| Formula | Symmetry | System | Functional | Computed band gap [eV] |
|---|---|---|---|---|
| tetragonal Al₅Co₄Ta | P4/mmm | -0.5% biaxial strain in the (001) plane | PBEsol+DMFT | 0.0 |
| triclinic Zn₂Ag₃Cu₃Ba₈ | P1 | - | HSEsol | 0.0 |